Calculated properties

crystal	symmetry	system	theory	remark	result
wurtzite Al0.67Sc0.33N with O on 12.5% of the anion sites and compensating vacancies on 4.17% of the cation sites	-	stress-free, one quasi-random Al30Sc16N42O6 cell	LDA	-	static dielectric constant perpendicular to c at fixed strain 9.42; clamped static relative permittivity along the c axis 13.65
zincblende gallium arsenide	No. 216	substitutional Cr on the Ga site (Cr_Ga), total spin moment of 2 μB in the +1 charge state and 3 μB in the 0 charge state	DD-r²SCAN	may be a broken-symmetry spin state; from an extrapolated curve; such barriers missed their lab check, and real ones can be far lower	classical e⁻ capture barrier (CCD curve crossing, q_initial = +1) 1.71 eV
the gas-phase dissociative ionization e⁻ + SiH2(NH2)2 → SiH(NH2)2⁺ + H + 2 e⁻	-	-	PBE0-D3(BJ)//ωB97X-D3(BJ)	not checked against measurements	thermochemical onset at 0 K 9.68 eV
gas-phase dissociative electron attachment e⁻ + InMeCl → InCl + CH3⁻	-	-	PBE0-D3(BJ)//ωB97X-D3(BJ)	not checked against measurements	thermochemical onset at 0 K 0.69 eV
a-In2O3	-	In atom (bonded to 6 O; to 5 O without the defect; 2.70 Å from the defect) at an O vacancy holding two H (charge 0; as two H on metals; the missing O was bonded to 4 In; nearest metals In at 1.8 Å, In at 2.4 Å, In at 2.5 Å, In at 3.1 Å and In at 3.7 Å)	HSE06 on r²SCAN geometries	such values missed their lab check, which had only other elements; a learned potential made the glass	C_Q(¹¹⁵In) -234 MHz
the reaction CH3OH* → CH3* + OH* on Ir(111) precovered with 13.6 F per nm²	-	1.03 nm² cell	harmonic transition-state theory on r²SCAN+rVV10//rev-vdW-DF2	the same calculation in rev-vdW-DF2 missed its lab check on clean surfaces' barriers; any barrier to entering the layer is left out; only an estimate, as no saddle converged	log10 of the reactive sticking coefficient at 300 °C, neglecting site blocking by the layer 0.0
process AlCl2(NH2)(g) + e⁻ → AlCl(NH2)(g) + Cl⁺(g) + 2e⁻	-	-	r²SCAN-D4//ωB97X-D3(BJ)	not checked against measurements	thermochemical onset at 0 K 18.03 eV
Al at the Σ27 (115)[1-10] symmetric tilt grain boundary in fcc Cu	-	replacing Cu, 3.01 solute atoms per nm²	PBEsol + Landauer transport	the same calculation in r2SCAN missed its lab check on pure metals' clean boundaries; may depend on the cell's size; may not be converged; the boundary changed form in its last relaxation	impurity-induced excess boundary resistance (resistance × area) 0.062 fΩ m²; specific resistance 0.183 fΩ m²; average electron reflection coefficient 17.2 %; Landauer conductance per unit area 0.9378 ×10¹⁵ S/m²
In+Nb co-substituted ZrO2 with the tetragonal P42/nmc structure (cation-site fractions: 6.25% In, 6.25% Nb)	-	fully relaxed Zr28In2Nb2O64 supercell, one special quasi-random structure	r²SCAN+rVV10	-	theoretical density 6.148 g/cc; effective infrared-active mode frequency 185 1/cm
amorphous HfO2 with 6.7 F per nm²	-	etch step *HfF4 + HCl(g) → *HfF4-Cl + H (on 1 O) (HCl splitting its H-Cl bond), at a site where one Hf atom starts bonded to O at 1.96, O at 2.03, O at 2.03, F at 2.16, F at 2.18, F at 2.25, F at 2.43 Å, 1.19 nm² cell	r²SCAN+rVV10	one patch of a glass that a learned potential made; one site of one small amorphous model; the saddle covers only a later part of the step; the saddle may be that of another motion; the surface is metastable, as it has a lower form	zero-point energy (ZPE) contribution to the barrier height, relative to the path's starting point -0.01 eV; zero-point energy correction to the transition-state energy, relative to the separated reactants 0.15 eV
alpha-Al2O3	R-3c	C on O's site next to interstitial H, charge +1, atom: O with 1 C at 1.71 Å and 3 Al at 1.84 to 2.04 Å, 1.7 Å from the defect	r2SCAN	-	ground-state Bader charge of O -1.37 e; defect-induced change in the Bader charge on oxygen 0.30 e
amorphous In-Ga-Zn-O (In:Ga:Zn = 1:3:6)	-	O atom (bonded to 2 Ga and 1 Zn; 3.44 Å from the defect) at an O vacancy holding one H (charge +1; as H on metal; the missing O was bonded to 1 In and 2 Zn; nearest metals Zn at 1.9 Å, In at 2.1 Å, Zn at 2.4 Å, Zn at 3.0 Å and Zn at 3.0 Å)	r2SCAN	not checked against measurements; a learned potential made the glass; without the cell's charged background, about 0.2 eV higher per unit of positive charge; with the core hole its sign may differ	initial-state ΔBE(O 1s) vs. the O mean in the defect-free film 0.51 eV; O 1s binding energy shift in the initial-state approximation, relative to the same atom without the defect 0.34 eV